formula & functional & remark & excess energy of W on a substitutional site over the most favorable W configuration there [eV] & energy of substitutional W paired with an Ir-site vacancy, relative to the lowest-energy W state there [eV] \\
\hline
W GB diffusion in fcc Ir (along the Σ3(111)[1-10] STGB) & GGA-PBEsol & the same calculation in r2SCAN missed its lab check & 0.00 & 1.41 \\